crystal; symmetry; case; method; energy difference ΔE with respect to the unstrained lattice [meV/atom]; shearing stress [GPa]
KO3Cl; Pnma; +2.25% shear strain between [001] and [100]; LDA; 0.185; 0.179